Computed values

With r²SCAN, we obtain for polar orthorhombic (Pca21) HfO2 with Sc on 12.5% of the cation sites and compensating vacancies on 3.12% of the O sites ((001) film at 0% biaxial strain, one quasi-random Hf28Sc4O62 cell, uniform polarization reversal with oxygen crossing the cation planes, through Pbcm) (remark: not checked against measurements) a ferroelectric switching barrier of 166.6 meV per formula unit, an end-point energy difference of the switching path (final minus initial) at fixed dopant arrangement of 7.4 meV per formula unit and a spontaneous polarization P$_{s}$ (half the switched charge along c) of 70.9 μC/cm2.